Calculated properties

formula	symmetry	system	method	result	experiment
orthorhombic-II ZrO$_2$	-	-	DFT (PBEsol)	one-third of the trace of the high-frequency dielectric tensor 6.279; long-wavelength refractive index n$_∞$ averaged over polarisation directions 2.506	ZrO2 (phase not stated): electronic permittivity = 4.8 (from refractive index squared), refractive index = 2.2 (mean index)
RuCuAl	P-3m1	-	SevenNet-0 (machine-learned potential)	VRH shear modulus G 41.70 GPa; Hill-averaged Young's modulus 115.7 GPa; single-crystal elastic constant C11 266.7 GPa; single-crystal elastic constant C12 164.4 GPa; single-crystal elastic constant C13 107.7 GPa; single-crystal elastic constant C33 250.1 GPa	-
BaSr$_2$Tl$_3$S$_3$Cl$_3$	#8	-2% biaxial strain in the (001) plane	DFT (r2SCAN)	atomic volume 31.7 Å³ per atom	-
LiC$_2$HO$_2$	#2	+1.5% uniaxial strain along [100]	DFT (PBEsol)	strain energy 0.210 meV/atom; σ$_{uniaxial}$ (tensile > 0) 0.505 GPa	-